First-principles data

- Nb2Rh [I4/mcm]: BEEF-vdW formation energy -0.2 eV per atom
- Ga7As2Sb5 [R3m]: optB88-vdW (remark: doubtful: it includes the strain energy of another functional's geometry) formation energy -0.2 eV per atom
- LiCd2AlSe4 [I-42m]: HSE formation energy -1.0 eV per atom
- Cu2MgGeSe4 [I-42m]: GGA-PBEsol formation energy -0.5 eV per atom
- PtGeSe [Pca21]: rev-vdW-DF2 formation energy -0.5 eV per atom
- YNi2Al [P63/mmc]: LAK formation energy -0.5 eV per atom
- Hf2RhNiCu2Al2 [P-4m2]: HSE formation energy -0.6 eV per atom
- SrAuSi [P-6m2]: rev-vdW-DF2 formation energy -0.7 eV per atom
- HfPd2 [P6/mmm]: HSE formation energy -0.6 eV per atom
- ordered In1.5Al0.5Te3 [Cm]: DFT-LDA formation energy -0.3 eV per atom
- CaNbO3 [R3c]: GGA-PBEsol formation energy -2.9 eV per atom
- ordered Cd0.8Hg0.2O [I4/m]: MACE-MPA-0 (machine-learned potential) formation energy -1.0 eV per atom
- VH [Cccm]: WC (remark: doubtful: it includes the strain energy of another functional's geometry) formation energy -0.3 eV per atom
- KCdIrH6 [F-43m]: revTPSS formation energy 0.0 eV per atom
- InAlB2Sb3P [Pmm2]: HSE formation energy 0.2 eV per atom
- CaNi3ZnAl [P2/m]: AM05 formation energy -0.3 eV per atom